Simulation summary

crystal	symmetry	method	shear modulus [GPa]	Young's modulus [GPa]
VO2Br	P21/m	r2SCAN+rVV10	18	45